Formula & Case & Functional & Remark & 0 K dissociation energy [eV] \\
\hline
gas-phase dissociation WO2(OH)(OtBu)⁻ → WO(OH)(OtBu)⁻ + O & - & ωB97M-V//ωB97X-D3(BJ) & not checked against measurements & 7.22 \\
gas-phase dissociation Mo(CO)(PMe3)⁺ → Mo(PMe3)⁺ + CO & - & ωB97M-V//ωB97X-D3(BJ) & not checked against measurements; far from the other functionals & 0.98 \\
reaction BaF2⁺(g) → BaF(g) + F⁺(g) & - & ωB97M-V//ωB97X-D3(BJ) & not checked against measurements & 13.45 \\
gas-phase dissociation SnMe2(iPr)⁺ → SnMe(iPr) + CH3⁺ & - & ωB97M-V//ωB97X-D3(BJ) & not checked against measurements & 5.27 \\
gas-phase dissociation Sn(tBu)⁺ → Sn + tBu⁺ & - & ωB97M-V//ωB97X-D3(BJ) & not checked against measurements; an atom's spin-orbit lowering may be too small & 1.89 \\
removal of a neutral NH3 fragment from TiF(NH3)⁺ in vacuum to leave TiF⁺ & - & ωB97M-V//ωB97X-D3(BJ) & not checked against measurements & 2.08 \\
the gas-phase dissociation MoCp2Me2⁺ → MoCp2Me + CH3⁺ & - & ωB97M-V//ωB97X-D3(BJ) & not checked against measurements & 5.71 \\
gas-phase dissociation GaMe2(vinyl)⁻ → GaMe(vinyl) + CH3⁻ & - & ωB97M-V//ωB97X-D3(BJ) & not checked against measurements; the ion is at best metastable & 3.15 \\
the gas-phase dissociation WCl5(NHMe2)⁻ → WCl4(NHMe2)⁻ + Cl & - & ωB97M-V//ωB97X-D3(BJ) & not checked against measurements; far from the other functionals & 3.81 \\
gas-phase dissociation ZnCl(acac)⁻ → Zn(acac) + Cl⁻ & acac: acetylacetonato & ωB97M-V//ωB97X-D3(BJ) & not checked against measurements & 1.60 \\
gas-phase dissociation TeMe(CF3)⁻ → Te(CF3) + CH3⁻ & - & ωB97M-V//ωB97X-D3(BJ) & not checked against measurements & 2.71 \\
gas-phase dissociation GaMe2(OiPr)⁻ → GaMe(OiPr)⁻ + CH3 & - & ωB97M-V//ωB97X-D3(BJ) & not checked against measurements & 1.69 \\
gas-phase dissociation SnMe3(NMe2)⁻ → SnMe3⁻ + NMe2 & - & ωB97M-V//ωB97X-D3(BJ) & not checked against measurements; the ion is at best metastable & 0.66 \\
gas-phase reaction GeF3Br⁻ → GeF2Br + F⁻ & - & ωB97M-V//ωB97X-D3(BJ) & not checked against measurements & 3.68 \\
dissociation of BI⁻ into B⁻ and I in the gas phase & - & ωB97M-V//ωB97X-D3(BJ) & not checked against measurements & 3.58 \\
the gas-phase dissociation Co(CO)(NO)⁺ → Co(NO)⁺ + CO & - & ωB97M-V//ωB97X-D3(BJ) & not checked against measurements; unsure, as CCSD(T) disagrees; spin-contaminated & 1.54 \\
the gas-phase dissociation LaCl2(NCO)⁺ → LaCl2 + NCO⁺ & - & ωB97M-V//ωB97X-D3(BJ) & not checked against measurements & 7.08 \\
gas-phase dissociation Si(SiCl3)⁺ (rearranged) → Si + SiCl3⁺ & - & ωB97M-V//ωB97X-D3(BJ) & not checked against measurements & 3.32 \\
gas-phase dissociation SnH3(tBu)⁻ → SnH3⁻ + tBu & - & ωB97M-V//ωB97X-D3(BJ) & not checked against measurements; the ion is at best metastable & 0.19 \\
reaction TeOCl⁺(g) → TeO(g) + Cl⁺(g) & - & ωB97M-V//ωB97X-D3(BJ) & not checked against measurements & 6.33 \\
gas-phase dissociation Et2S⁺ → CH3CHSCH2CH3⁺ + H & parent molecule: diethyl sulfide & ωB97M-V//ωB97X-D3(BJ) & not checked against measurements & 1.87 \\
gas-phase dissociation Hf(EtCp)(NMe2)⁺ (rearranged) → Hf(NMe2)⁺ + EtCp & - & ωB97M-V//ωB97X-D3(BJ) & not checked against measurements & 4.86 \\
gas-phase dissociation GeH2(OMe)2⁺ → GeH2(OMe) + OCH3⁺ (rearranged) & - & ωB97M-V//ωB97X-D3(BJ) & not checked against measurements & 1.52 \\
the gas-phase dissociation WCl2(OH)⁺ → WCl(OH)⁺ + Cl & - & ωB97M-V//ωB97X-D3(BJ) & not checked against measurements; a ground state's spin is unsure & 4.14 \\
gas-phase dissociation ZnEt(NH2)⁺ → ZnEt⁺ + NH2 & - & ωB97M-V//ωB97X-D3(BJ) & not checked against measurements & 1.95 \\
gas-phase fragmentation of the RhCl(PF3)⁻ anion to RhCl⁻ and neutral PF3 & - & ωB97M-V//ωB97X-D3(BJ) & not checked against measurements; spin-contaminated & 3.16 \\
gas-phase fragmentation of the SnClI3⁻ anion to SnI3⁻ and atomic chlorine & - & ωB97M-V//ωB97X-D3(BJ) & not checked against measurements & 2.22 \\
gas-phase reaction GeFBr3⁻ → GeBr3 + F⁻ & - & ωB97M-V//ωB97X-D3(BJ) & not checked against measurements & 3.81 \\
the gas-phase dissociation TiOF⁻ → TiF⁻ + O & - & ωB97M-V//ωB97X-D3(BJ) & not checked against measurements; a ground state's spin is unsure & 7.04 \\
gas-phase fragmentation of the RhH(PF3)2⁻ anion to Rh(PF3)2⁻ and atomic hydrogen & - & ωB97M-V//ωB97X-D3(BJ) & not checked against measurements & 2.06 \\
gas-phase dissociation Ir(Me-amd)(cod)⁺ → Ir(cod)⁺ + Me-amd & Me-amd: N,N'-dimethylacetamidinato, cod: 1,5-cyclooctadiene & ωB97M-V//ωB97X-D3(BJ) & not checked against measurements & 4.30 \\
the gas-phase dissociation GeH3(SH)⁺ → GeH3⁺ + SH & - & ωB97M-V//ωB97X-D3(BJ) & not checked against measurements & 1.76 \\